DFT results

With PET-OMAD-S (machine-learned potential), we obtain for ZrGeO4 (zirconium germanate) (Cmmm) a GH of 103.3 GPa, a Hill Young's modulus EH of 267.2 GPa, a Poisson's ratio (Voigt–Reuss–Hill average) of 0.293, a speed of sound (longitudinal, polycrystalline) of 7.880 km/s, a polycrystalline transverse sound velocity of 4.264 km/s and a Debye temperature ΘD from the average sound velocity of 635.1 K.
Calculations on IrCoSi4 (R-3m) with PET-OMat-S (machine-learned potential) yield a GH of 46.33 GPa, a Hill Young's modulus EH of 127.2 GPa, an elastic stiffness c11 of 223.8 GPa, an elastic stiffness c12 of 110.7 GPa, an elastic stiffness c13 of 158.6 GPa and an elastic stiffness c33 of 214.7 GPa.
Calculations on Ca2ZnBi2 (Ibam) with PET-MAD-S 1.6 (machine-learned potential) yield a GH of 19.13 GPa, a Hill Young's modulus EH of 48.70 GPa, a Poisson's ratio (Voigt–Reuss–Hill average) of 0.273, a speed of sound (longitudinal, polycrystalline) of 3.125 km/s, a polycrystalline transverse sound velocity of 1.747 km/s and a Debye temperature ΘD from the average sound velocity of 186.7 K.
Calculations on WMo3S6Se2 (Cm) with PET-OMat-S+D3(BJ) (machine-learned potential) yield a GH of 35.91 GPa, a Hill Young's modulus EH of 88.80 GPa and a Poisson's ratio (Voigt–Reuss–Hill average) of 0.236.
Calculations on Sr4SbNbO8 (C2/m) with SevenNet-l3i5 (machine-learned potential) yield a GH of 40.39 GPa and a Hill Young's modulus EH of 103.8 GPa.
With MACE-MPA-0 (machine-learned potential), we obtain for NbSi4CGe4 (R3m) a GH of 19.50 GPa, a Hill Young's modulus EH of 53.72 GPa, an elastic stiffness c11 of 90.12 GPa, an elastic stiffness c12 of 57.38 GPa, an elastic stiffness c13 of 57.56 GPa and an elastic stiffness c33 of 150.0 GPa.
With MS2, we obtain for rock-salt AgCl (Fm-3m) a GH of 6.81 GPa, a Hill Young's modulus EH of 19.53 GPa, an elastic stiffness c11 of 67.96 GPa, an elastic stiffness c12 of 40.61 GPa and an elastic stiffness c44 of 4.09 GPa. Measurements on it find a shear modulus of 7.94 GPa (rock salt, 295 K, Hill average of single-crystal elastic constants, ultrasonic pulse), a Young's modulus of 19.99 GPa (single crystal), a C11 of 59.6 GPa (cubic, single crystal, 298 K), a C12 of 36.4 GPa (rock-salt, single crystal, 300 K) and a C44 of 6.24 GPa (single crystal).
With PET-MAD-S 1.6 (machine-learned potential), we obtain for Sc2InBN4 (P2/m) a GH of 58.83 GPa, a Hill Young's modulus EH of 149.2 GPa, a Poisson's ratio (Voigt–Reuss–Hill average) of 0.268, a speed of sound (longitudinal, polycrystalline) of 6.511 km/s, a polycrystalline transverse sound velocity of 3.664 km/s and a Debye temperature ΘD from the average sound velocity of 518.0 K.
With PET-OMat-S (machine-learned potential), we obtain for Al8P5As2Sb (R3m) a GH of 40.42 GPa, a Hill Young's modulus EH of 102.0 GPa, an elastic stiffness c11 of 129.6 GPa, an elastic stiffness c12 of 44.75 GPa, an elastic stiffness c13 of 36.97 GPa and an elastic stiffness c33 of 148.0 GPa.
Calculations on YScInN3 (I4mm) with PET-OMAD-S (machine-learned potential) yield a GH of 104.5 GPa, a Hill Young's modulus EH of 260.1 GPa, an elastic stiffness c11 of 319.1 GPa, an elastic stiffness c12 of 74.25 GPa, an elastic stiffness c13 of 118.9 GPa and an elastic stiffness c33 of 266.0 GPa.
With PET-OMat-S (machine-learned potential), we obtain for Y2Ni8GaAl (Cmmm) a GH of 68.07 GPa and a Hill Young's modulus EH of 175.8 GPa.
With PET-OMat-S (machine-learned potential), we obtain for NbSiC2 (P3m1) a GH of 45.02 GPa, a Hill Young's modulus EH of 125.0 GPa, an elastic stiffness c11 of 319.1 GPa, an elastic stiffness c12 of 109.7 GPa, an elastic stiffness c13 of 114.4 GPa and an elastic stiffness c33 of 380.4 GPa.
With MACE-MPA-0 (machine-learned potential), we obtain for SiGe (P63/mmc) a GH of 21.51 GPa, a Hill Young's modulus EH of 59.01 GPa, a total energy with respect to the P-6m2 structure of 339.3 meV/atom, a Poisson's ratio (Voigt–Reuss–Hill average) of 0.372, a speed of sound (longitudinal, polycrystalline) of 4.810 km/s and a polycrystalline transverse sound velocity of 2.174 km/s.
Calculations on PbSnS2 (P4/mmm) (on the lattice of PbSnSe2) with PET-OMat-S (machine-learned potential) yield a GH of 22.69 GPa, a Hill Young's modulus EH of 56.00 GPa, an elastic stiffness c11 of 63.80 GPa, an elastic stiffness c12 of 27.03 GPa, an elastic stiffness c13 of 14.37 GPa and an elastic stiffness c33 of 76.50 GPa.
With MACE-MPA-0 (machine-learned potential), we obtain for InGaN2 (P3m1) a GH of 62.05 GPa, a Hill Young's modulus EH of 158.2 GPa, an elastic stiffness c11 of 191.8 GPa, an elastic stiffness c12 of 70.99 GPa, an elastic stiffness c13 of 65.03 GPa and an elastic stiffness c33 of 278.9 GPa.
With PET-OMAD-S (machine-learned potential), we obtain for wurtzite aluminum arsenide (P63mc) a GH of 35.32 GPa, a Hill Young's modulus EH of 90.76 GPa, an elastic stiffness c11 of 121.9 GPa, an elastic stiffness c12 of 52.91 GPa, an elastic stiffness c13 of 35.56 GPa and an elastic stiffness c33 of 141.3 GPa. Measurements on AlAs (F-43m) find a shear modulus of 44 GPa and a Young's modulus of 116 GPa.
Calculations on Sr2ZrPbO6 (Fm-3m) with r²SCAN yield a GH of 78.16 GPa, a Hill Young's modulus EH of 199.7 GPa, an elastic stiffness c11 of 285.9 GPa, an elastic stiffness c12 of 81.61 GPa and an elastic stiffness c44 of 65.28 GPa.
With MACE-MPA-0 (machine-learned potential), we obtain for Li3FeN2 (lithium iron nitride) (Ibam) a GH of 56.91 GPa and a Hill Young's modulus EH of 142.0 GPa.
With SevenNet-l3i5 (machine-learned potential), we obtain for In2GaAlO6 (R3) a GH of 77.76 GPa, a Hill Young's modulus EH of 201.1 GPa, an elastic stiffness c11 of 317.3 GPa, an elastic stiffness c12 of 143.7 GPa, an elastic stiffness c13 of 86.20 GPa and an elastic stiffness c33 of 228.6 GPa.
With PET-OMAD-S (machine-learned potential), we obtain for ZrMoN2 (P3m1) a GH of 154.3 GPa, a Hill Young's modulus EH of 391.4 GPa, an elastic stiffness c11 of 422.3 GPa, an elastic stiffness c12 of 160.7 GPa, an elastic stiffness c13 of 204.1 GPa and an elastic stiffness c33 of 601.0 GPa.
With PET-MAD-S 1.6 (machine-learned potential), we obtain for rh-indium(III) oxide a GH of 69.69 GPa, a Hill Young's modulus EH of 184.2 GPa, an elastic stiffness c11 of 293.9 GPa, an elastic stiffness c12 of 151.9 GPa, an elastic stiffness c13 of 113.4 GPa and an elastic stiffness c33 of 225.2 GPa. Measurements on In2O3 (phase not stated) find a Young's modulus of 160.03 GPa (film, 298 K, crystallised by plasma bombardment at -800 V bias, on glass, 30 nm indentation depth, nanoindentation).
Calculations on In3Sb3SeTe8 (Cm) with PET-OMat-S+D3(BJ) (machine-learned potential) yield a GH of 13.21 GPa and a Hill Young's modulus EH of 35.45 GPa.
Calculations on MgCdW2O8 (P2) with CHGNet 0.3.0 (machine-learned potential) yield a GH of 31.88 GPa, a Hill Young's modulus EH of 86.90 GPa, a Poisson's ratio (Voigt–Reuss–Hill average) of 0.363, a speed of sound (longitudinal, polycrystalline) of 4.583 km/s, a polycrystalline transverse sound velocity of 2.127 km/s and a Debye temperature ΘD from the average sound velocity of 308.0 K.
Calculations on Ba2LaNbO6 (Fm-3m) with PET-OMat-S (machine-learned potential) yield a GH of 43.63 GPa, a Hill Young's modulus EH of 116.8 GPa, an elastic stiffness c11 of 231.6 GPa, an elastic stiffness c12 of 64.13 GPa, an elastic stiffness c44 of 27.31 GPa and a Poisson's ratio (Voigt–Reuss–Hill average) of 0.338.